DFT results

When GeSi7 (space group Cmm2) is calculated with PET-OMAD-S (machine-learned potential), the formation energy is 0.11 eV per atom. When Zn4SSeTe2 (space group R3m) is calculated with GGA-PBEsol, the hole mass (harmonic mean over directions) is 0.201 m_e. We ran r²SCAN on Ba2Bi2O7 (space group Imma) and found that its lowest optical phonon at the zone centre (negative if imaginary) is 43.93 cm⁻¹. We ran r2SCAN+SOC on Au4S4Zr (space group I-42m) and found that its volume is 22.5 Å³ per atom. When AlW (space group P4/nmm) is calculated with r²SCAN, the resistivity from phonons at 300 K (in the basal plane) is 10.98 μΩ cm, the resistivity from phonons at 300 K (along c) is 33.05 μΩ cm, the electron-phonon coupling constant λ is 0.281 and the electrons' mean free path at 300 K is 10.68 nm. We ran TM on Cu2MgSi2Sr (space group P-3m1) (on the lattice of SrMgPt2Si2) (remark: doubtful: the cell isn't fully relaxed) and found that its density of states within about 0.2 eV of the Fermi level is 0.418 states/eV per atom. When Pd3Si8Ti (space group Pm-3m) is calculated with r²SCAN, the density is 4.979 g/cm³, the mean distance to the nearest neighbour is 2.513 Å, the lattice constant a is 5.822 Å and the mean distance from the Ti site to its 8 nearest neighbours is 2.558 Å. We ran GGA-PBEsol on Ba2O6SnZr (space group Fm-3m) and found that its formation energy is -2.88 eV per atom. When Au4Zn3 (space group I4/mmm) is calculated with HSE, the volume is 16.4 Å³ per atom. We ran GGA-PBEsol on Zn3Ir (space group I4/mmm) (on the lattice of Zn3Al) and found that its resistivity times mean free path, ρλ (in the basal plane) is 11.39 10⁻¹⁶ Ω m² and its resistivity times mean free path, ρλ (along c) is 8.744 10⁻¹⁶ Ω m². When Al2In2PSb3 (space group Pmm2) is calculated with GGA-PBEsol, the shear modulus (Hill average) is 26.54 GPa, the Young's modulus (Hill average) is 68.26 GPa, the highest zone-centre vibration of the computed cell is 384.1 cm⁻¹, the Poisson's ratio (Hill average) is 0.286, the Vickers hardness (empirical estimate) is 4.007 GPa and the longitudinal speed of sound in a polycrystal is 4.288 km/s. We ran GGA-PBEsol on CoNiZnSn (space group F-43m) and found that its density is 9.529 g/cm³, its mean distance to the nearest neighbour is 2.575 Å, its lattice constant a is 5.947 Å and its mean distance from the Sn site to its 12 nearest neighbours is 2.708 Å. We ran WC on Cu3Au-type MnPt3 (-1.6% biaxial strain in the (110) plane) and found that its calculated band gap is 0.00 eV. When PtTaTiW (space group F-43m) is calculated with GGA-PBEsol, the bulk modulus is 239 GPa. We ran r²SCAN on AgAlCu2 (space group Ama2) and found that its electron-phonon coupling constant λ is 0.328 and its electrons' mean free path at 300 K is 16.01 nm. We ran Hartree-Fock+SOC on As4Hg2SiSn (space group I-4) (+1% biaxial strain in the (001) plane) and found that its volume is 27.3 Å³ per atom.